Compound & Space group & System & Theory & Remark & Result \\
\hline
(10-10)-oriented Y$_{3}$NiIn$_{5}$ surface & P-62m & 19.1 Å thick layer & HSE06 & - & calculated E$_{g}$ 0.0 eV \\
ScAuAg & - & (110) film, about 7 Å thick & HSE06 & - & workfunction 4.1 eV \\
Ni$_{18}$Al$_{4}$GaSi & I4/mmm & - & PET-OMat-S (machine-learned potential) & - & bulk modulus K 190 GPa \\
MgHgZn4Te6 & Cm & neutral Hg interstitial, 36-atom cell & HSE06 & - & calculated largest E$_{g}$ near the Fermi energy 1.328 eV; calculated E$_{LUMO}$ − E$_{HOMO}$ 1.328 eV \\
(101)-oriented tetragonal scheelite BiVO$_{4}$ surface & - & 14.0 Å thick layer & PBEsol+U & - & calculated E$_{g}$ 2.6 eV \\
HfPd$_{2}$Ag & P4/mmm & - & HSE12s & - & electronic DOS in a window of about ±0.2 eV centered on the Fermi energy 0.260 states/eV per atom; mean magnitude of the group velocity on the Fermi surface 8.279 10⁵ m/s \\
Ca$_{5}$Cu$_{2}$Cd & I4/mcm & neutral cadmium-site vacancy, 32-atom simulation cell, with respect to the elemental phases & r2SCAN+D3(BJ)-ATM+SOC & doubtful: it includes the strain energy of another functional's geometry & energy of formation 1.5 eV \\
Sr4Ti3O10 & I4/mmm & Ga substituting for Ti (site 2 of 2), 16.7% Ga & PBEsol0 & - & calculated E$_{LUMO}$ − E$_{HOMO}$ 0.000 eV \\